La₂Mg₄CuAg (space group Amm2) / DFT (r2SCAN) / elastic constant C44 29.1 GPa / elastic constant C55 23.8 GPa / elastic constant C66 45.0 GPa
Pd₄PtCu₄ (space group I4/mmm) / DFT (r2SCAN) / elastic constant C11 280 GPa / elastic constant C12 115 GPa / elastic constant C13 161 GPa / elastic constant C33 211 GPa / elastic constant C44 83.6 GPa / elastic constant C66 30.3 GPa
ZnH2C4O4 (space group C2/c) / DFT (r2SCAN) / elastic constant C11 88.3 GPa / elastic constant C12 23.0 GPa / elastic constant C13 23.6 GPa / elastic constant C22 16.7 GPa / elastic constant C23 3.0 GPa / elastic constant C33 20.9 GPa
Ti₈VGe₂ (space group C2/m) / DFT (r2SCAN) / elastic constant C11 166 GPa / elastic constant C12 106 GPa / elastic constant C13 52.8 GPa / elastic constant C22 151 GPa / elastic constant C23 91.3 GPa / elastic constant C33 203 GPa
K₂S₃ (space group Cmc2₁) / r2SCAN+rVV10 / elastic constant C11 44.5 GPa / elastic constant C12 18.5 GPa / elastic constant C13 12.0 GPa / elastic constant C22 31.8 GPa / elastic constant C23 13.9 GPa / elastic constant C33 31.7 GPa
Ca2GaAl3 (space group Pmm2) / DFT (r2SCAN) / elastic constant C11 32.5 GPa / elastic constant C12 32.5 GPa / elastic constant C13 31.5 GPa / elastic constant C22 139 GPa / elastic constant C23 28.1 GPa / elastic constant C33 142 GPa
C₄H₈K₂N₄NiO₁₀ (space group P2₁/c) / r2SCAN+U+rVV10 / elastic constant C46 -4.7 GPa
Sc₆Zn₅Ge (space group Cmmm) / DFT (r2SCAN) / elastic constant C44 69.8 GPa / elastic constant C55 77.0 GPa / elastic constant C66 25.0 GPa
Mg5Ti13O30 (space group Cm) / r2SCAN+U / elastic constant C46 2.4 GPa
NbO₂ (space group P2₁/c) / DFT (r2SCAN) / elastic constant C44 83.6 GPa / elastic constant C55 137 GPa / elastic constant C66 77.7 GPa / elastic constant C15 16.2 GPa / elastic constant C25 29.1 GPa / elastic constant C35 38.6 GPa
Ba2Ni2Ge2N (space group C2/m) / DFT (r2SCAN) / elastic constant C46 8.7 GPa
HfNiRhPt (space group Pmmm) / DFT (r2SCAN) / elastic constant C44 151 GPa / elastic constant C55 137 GPa / elastic constant C66 135 GPa